| Crystal | Case | Method | Remark | Zero-point correction to the reaction energy (from the separated reactants to the product) [eV] |
|---|---|---|---|---|
| H-Si(111) surface with each top Si atom singly terminated | etch step (*Si)3SiBr + HCl(g) → (*Si)2SiBrCl + *SiH (HCl breaking the Si-Si back bond), in-plane cell area of 1.15 nm² | r2SCAN+rVV10 | other bonds change too; the product probably lies well above its usual form | 0.08 |